Simulation summary

crystal; space group; method; remark; E_mix (ref. CaOCl and CaSCl, both C2/m) [meV atom⁻¹]
Ca4S3OCl4; C2; SevenNet-0 (machine-learned potential); doubtful: it includes the strain energy of another functional's geometry; -4.152